{"compound": "α-cristobalite SiO2(101) surface with 4.9 single silanol groups/nm²", "system": "reaction O-H* + BCl3 + H2O → O-BCl2* + HCl + H2O (first ligand exchange), computational cell spanning 1.63 nm^2", "method": "HSE06-D3(BJ)//r2SCAN+rVV10 with a CCSD(T) cluster correction", "remark": "not checked against measurements", "joint adsorption energy of both molecules before reaction, negative if bound [eV]": -1.48, "net energy change from isolated reactants to isolated products [eV]": -0.74, "reaction energy from isolated reactants to adsorbed products (before desorption) [eV]": -1.32, "joint desorption energy of the two gaseous products [eV]": 0.58}